Computed values

Crystal & System & Functional & Remark & Isotropic component of the germanium-73 hyperfine tensor [MHz] & Anisotropic ⁷³Ge hyperfine coupling constant b (A∥ = a + 2b) [MHz] \\
\hline
Ge (germanium) & C_Ge–S_Ge pair, at the measured lattice, charge +1, spin 1/2, about C3v symmetry, nucleus: Ge with 4 Ge at 2.44 to 2.45 Å, 6.37 Å from the atom with the most spin, mean of 3 alike & PBEsol on HSE06 geometries & the isotropic part lacks core polarization & -1.04 & -0.58 \\
quartz-type germanium dioxide & Al_Ge, charge 0, spin 1/2, about C1 symmetry, nucleus: Ge with 4 O at 1.71 to 1.75 Å, 3.48 Å from the atom with the most spin & DFT-HSE06 & HSE06, which gave the structure, may spread the hole too far; the isotropic part lacks core polarization & 0.84 & -0.06 \\